First-principles data

r2SCAN run on Ga2Ti2O7 in P2_1/c finished: shear modulus = 30 GPa, Young's modulus = 80 GPa
r2SCAN+rVV10 run on SrRh2Bi2 (103) surface in P4/nmm finished: work function = 3.9 eV
r2SCAN+rVV10 run on Ba40ZrBi15O16 in I4/mmm finished: energy of formation = -1.8 eV per atom
r2SCAN run on NiPt6Zn2 (109) surface in I4/mmm finished: adsorption energy of H by r2SCAN = -0.60 eV, adsorption energy of O by r2SCAN = 0.60 eV, adsorption energy of H less that of O by r2SCAN = -1.20 eV
HSE06 run on AuSi7(P2O7)8 in P-1 finished: calculated band gap = 2.2 eV
r2SCAN+rVV10 run on CuMg2InTe4 in I-4 finished: energy of formation = -0.7 eV per atom
r2SCAN run on Cs2PbHf2O6 in I4/mmm finished: bulk modulus = 60 GPa
r2SCAN run on MnU4N8 in I4/mmm, neutral N vacancy (V(N)) finished: change of the net moment by a vacancy = 3.44 μB
HSE06 run on Bi2O3 (bismuth sesquioxide) in Cmcm finished: calculated band gap = 3.5 eV [expt.: Bi2O3 (phase not stated): band gap = 2.8 eV (n-type)]
r2SCAN run on CsNaLiAlO3 in Cc finished: calculated least direct gap = 4.03 eV
r2SCAN run on Sc4Ir6Al17 in P1, no spin finished: density = 6.76 g/cm³, cohesive energy = 5.26 eV/atom, states at Fermi level = 0.348 per eV per atom
r2SCAN run on Ni18Ge7Si2 (11-20) surface in R3m, no spin finished: surface energy = 1.9 J/m²
r2SCAN run on CaLa2O2 in I4/mmm finished: volume = 30 Å³ per atom
r2SCAN run on Ni5CuP4 in I-4m2 finished: density = 5.93 g/cm³, energy above competing phases = 60 meV/atom, cohesive energy = 4.46 eV/atom, states at Fermi level = 0.61 per eV per atom
r2SCAN run on Ca2NiSi3 (012) surface in Fmmm, no spin finished: surface energy = 1.1 J/m²
r2SCAN run on Sc4Zr5W2C8 in C2/m finished: energy of formation = -0.7 eV per atom
r2SCAN run on Co47BeSi23B in Pm finished: largest atomic moment = 1.25 μB, magnetisation = 0.55 T, size of the spin polarisation at Fermi level = 33 %, lead of parallel spins over the best other order = 8 meV per magnetic atom
a learned potential, on a structure that the potential relaxed and DFT didn't run on Hf8Ga3Ge11BiTe in Amm2 finished: volume by a learned potential, on a structure that it relaxed and DFT didn't = 18.49 Å³ per atom, formation energy by a learned potential, on a structure that it relaxed and DFT didn't = -0.555 eV per atom, energy above rivals by a learned potential, on a structure that it relaxed and DFT didn't = 25 meV per atom
r2SCAN run on Zr2NbGe2 in Cmmm, (010) surface finished: work function = 4.5 eV
r2SCAN run on V31O49 in P1 finished: largest atomic moment = 1.53 μB, magnetisation = 0.00 T, size of the spin polarisation at Fermi level = 0.00 %, lead of parallel spins over the best other order = -13 meV per magnetic atom
a learned potential, on a structure that the potential relaxed and DFT didn't run on Zr2S in Amm2 finished: volume by a learned potential, on a structure that it relaxed and DFT didn't = 19.63 Å³ per atom, formation energy by a learned potential, on a structure that it relaxed and DFT didn't = -1.119 eV per atom, energy above rivals by a learned potential, on a structure that it relaxed and DFT didn't = 147 meV per atom
r2SCAN run on Mn2FeVN4 in P4/mmm finished: bulk modulus = 214 GPa
r2SCAN run on NaAlO2 (sodium aluminum dioxide) in Pna2_1 finished: calculated band gap = 4.7 eV
LDA run on Ta3Be2Si (112) surface in Cmcm finished: surface energy = 3.4 J/m²
r2SCAN run on NbS2Br2 in C2/m finished: volume = 26 Å³ per atom
r2SCAN run on SrPd in Pm-3m finished: net moment = 0.0 μB per atom
r2SCAN+rVV10 run on MnAt2 in P-3m1 finished: calculated least direct gap = 2.30 eV
r2SCAN+rVV10 run on TbYAs2 in P4/mmm, interstitial H finished: binding energy of one added H atom = -0.83 eV, volume that one added H atom takes up = 1.6 Å³
r2SCAN run on Cs4Cd6S9 in P1 finished: shear modulus = 9 GPa, Young's modulus = 24 GPa
PBEsol run on Ti8SnO in C222_1 finished: density = 5.47 g/cm³, energy above competing phases = 40 meV/atom, states at Fermi level = 1.09 per eV per atom
r2SCAN run on BaSrZr8Tc6Bi2 in Pmma finished: density = 7.84 g/cm³, energy above competing phases = 4 meV/atom, cohesive energy = 5.62 eV/atom, states at Fermi level = 0.60 per eV per atom
r2SCANh run on Zn6Ti13O32 in R3 finished: net moment = 0.0 μB per atom